4H-SiC, substitutional Fe impurity at the C site (FeC), 4H polytype, quasi-cubic (k) C site, charge +2, 2 unpaired electrons, Fe relaxed off the site, no free-carrier scattering, 1e20 defects/cm³, averaged over directions by r2SCAN + T-matrix and Boltzmann transport (remark: this method missed its lab check on dopants that give free carriers; the defect's scattering is probably a little low; leaves out scattering by the defect's spin or reorientation; may not be converged in the phonon mesh) -> κ$_{L}$ (300 K, boundary MFP 20 nm) 22.4 W m-1 K-1, κ$_{L}$ (300 K, boundary MFP 100 nm) 42.7 W m-1 K-1, κ$_{L}$ (300 K, boundary MFP 1000 nm) 69.2 W m-1 K-1